DFT (PBEsol) gives Pb_Ga (next to 6 Ga, 1 Pd and 7 Ru) in Ru5PdGa6 (C2/m, #12) (1/12 substitution) a substitution energy of 2.18 eV.
hybrid DFT (HSE06) gives Ge_Sb in InSbO3 (R3m, #160) (1/7 substitution) a substitution energy of 1.09 eV.
BLYP predicts that Pd_Cu in Ni2CuAl3 (P4/mmm, #123) (1/4 substitution) (remark: doubtful: it includes the strain energy of another functional's geometry) has a substitution energy of -1.25 eV.
hybrid DFT (HSE06) predicts that Sn_Ti (3-fold site) in titanium aluminium carbide 312 MAX phase (1/24 substitution) has a substitution energy of 4.25 eV.
DFT (r2SCAN) predicts that Sb_As (8-fold site) in ordered TaAs1.5P0.5 (C2/m, #12) (1/18 substitution) has a substitution energy of 0.97 eV.
DFT (PBEsol) gives Cu substituting for Ge (site 3 of 3) in CaGe2O5 (P-1) (1 in 8) a substitution energy of 5.97 eV.
DFT (LDA) predicts that O substituting for N in ScZrN2 (R-3m) (1 in 14) (remark: doubtful: it includes the strain energy of another functional's geometry) has a substitution energy of -2.06 eV.
DFT (r2SCAN) gives Ge_Al in V-phase Sc2AlSi2 (1/6 substitution) a substitution energy of 0.98 eV.
DFT (PBEsol) gives Sc_Hf (site 2 of 2) in ordered HfAs0.5P0.5 (R3m, #160) (1/26 substitution) a substitution energy of -0.29 eV.
r²SCAN+D3(BJ) gives Br_Te in tetradymite-type Bi2Te2Se (R-3m, #166) (1/14 substitution) a substitution energy of -0.22 eV.
hybrid DFT (HSE06) gives S_P (site 4 of 6) in Ga7P6As (Cm, #8) (1/12 substitution) (remark: doubtful: it includes the strain energy of another functional's geometry) a substitution energy of 0.94 eV.
PET-MAD-S 1.6 (machine-learned potential) gives S substituting for As (site 2 of 5) in Ga2Al4As5Sb (Cm) (1 in 15) a substitution energy of -0.50 eV.
SevenNet-l3i5 (machine-learned potential) predicts that W substituting for Mo (site 2 of 3) in TiNbMo6 (P4/mmm) (1 in 24) has a substitution energy of -0.11 eV.
r²SCAN+SOC gives Bi_Ru in WC-type ruthenium monoboride (1/18 substitution) a substitution energy of 7.07 eV.
DFT (PBEsol) gives Sn substituting for As (next to 3 Hf and 3 Ta) in HfTa3C2As2 (P3m1) (1 in 8) a substitution energy of 1.79 eV.
r²SCAN+rVV10 gives K_La (site 1 of 2) in cubic lanthanum(III) oxide (1/16 substitution) a substitution energy of 9.24 eV.